## KSe in Immm, No. 71
PET-MAD-S 1.6 (machine-learned potential) results
atomic volume: 37.1 Å3/atom